Calculated properties

Q: What does PBE give for monoclinic cesium rubidium bromide (Cs₅RbBr₆) (P2/m) (-1.6% uniaxial strain along [100])?
A: The CBM effective mass is 0.33 m_0.

Q: What does GFN1-xTB (tight binding) give for rhombohedral ordered Sn₀.₂Si₀.₈C (R3m) (+1.2% biaxial strain in the (11-20) plane)?
A: The hole effective mass (harmonic mean over directions) is 1.144 m_0, the strain energy is 4.509 meV per atom and the average in-plane stress (σxx + σyy)/2 (tensile > 0) is 5.080 GPa.

Q: What does PBEsol give for monoclinic Ag₃CuAu₂Sn₂ intermetallic (Pm)?
A: The calculated density is 12.02 g/cm³, the average distance from each atom to its closest neighbor is 2.833 angstrom, the length of lattice vector a is 5.005 angstrom, the unit-cell parameter b is 4.697 angstrom, the c lattice constant is 5.985 angstrom and the angle β between the conventional lattice vectors a and c is 90.34 °.

Q: What does r²SCAN give for rhombohedral MoRh intermetallic (R3̄m)?
A: The density of states N(E) averaged over approximately EF ± 0.2 eV is 0.887 states/eV per atom and the mean Fermi velocity ⟨vF⟩ is 6.121 10⁵ m/s.